DFT results

formula  symmetry  case  method  remark  result
interstitial H in amorphous In-Zn oxide (In:Zn = 1:5)  -  charge -1, with H bonded to Zn at 1.66 Å, Zn at 1.68 Å, and 2.56 Å from the nearest O  r2SCAN  a learned potential made the glass; this method's wavenumbers just missed their lab check  maximum harmonic vibrational wavenumber of H 1454 1/cm; Q_B(H) -0.42 e
MgGa2  Pbam  r2SCAN structure, axes c < a < b  LAK + Boltzmann transport with a constant mean free path  not checked against measurements  transverse orbital magnetoresistance Δρ/ρ at Bλ = 100 T nm (averaged over three axes) 3.4 %; transverse orbital magnetoresistance Δρ/ρ at Bλ = 1000 T nm (averaged over three axes) 68 %; longitudinal orbital magnetoresistance Δρ/ρ at Bℓ = 100 T nm, averaged over three axes 1.4 %; longitudinal orbital magnetoresistance Δρ/ρ at Bℓ = 1000 T nm, averaged over three axes 19 %
α-Al2O3  R-3c, rhombohedral  Co interstitial defect (Co_{i}), spin-polarized, total moment 2 μB at charge state +1 and 1 μB at charge state 0  r2SCAN  one charge is never the lowest (negative U); from an extrapolated curve; such barriers missed their lab check, and real ones can be far lower  height of the crossing point above the initial-state minimum in the configuration coordinate diagram, electron capture at q = +1 0.38 eV; Marcus barrier for electron capture in charge state +1 0.35 eV; Marcus barrier for valence-band hole capture by the 0 charge state 1.58 eV
Si-I  -  substitutional Be (BeSi), dopant-favourable growth limit, (Δμ_Be, Δμ_Si) = (0, 0) eV with respect to the elements  r²SCAN with HSE06 band edges  not checked against measurements  charge-state 0 formation energy (E_F at the VB maximum) 2.51 eV; charge-state -1 formation energy (E_F at the VB maximum) 2.71 eV; charge-state -2 formation energy (E_F at the VB maximum) 3.19 eV; midgap formation energy 2.04 eV